First-principles data

When LiIn2 (P-3m1) is calculated with a learned potential, in random cells that it relaxed and DFT didn't, the MLIP ordering energy (MLIP-relaxed cells, no DFT relaxation) is -3 meV/atom.

When BiCs2K (P6_3/mmc) (pair: Cs K) is calculated with a learned potential, in random cells that it relaxed and DFT didn't, the MLIP ordering energy (MLIP-relaxed cells, no DFT relaxation) is 33 meV/atom.

We ran a learned potential, in random cells that it relaxed and DFT didn't on HfNb4Ta (P-3m1) (pair: Hf Nb) and found that its MLIP ordering energy (MLIP-relaxed cells, no DFT relaxation) is 1 meV/atom.

When AlZn (P4/nmm) is calculated with a learned potential, in random cells that it relaxed and DFT didn't, the MLIP ordering energy (MLIP-relaxed cells, no DFT relaxation) is 11 meV/atom.

When Rh3Tc (R-3m) is calculated with a learned potential, in random cells that it relaxed and DFT didn't, the MLIP ordering energy (MLIP-relaxed cells, no DFT relaxation) is 2 meV/atom.

When Sc2Zr2MoTc7 (R3m) (pair: Mo Tc) is calculated with a learned potential, in random cells that it relaxed and DFT didn't, the MLIP ordering energy (MLIP-relaxed cells, no DFT relaxation) is 0.0 meV/atom.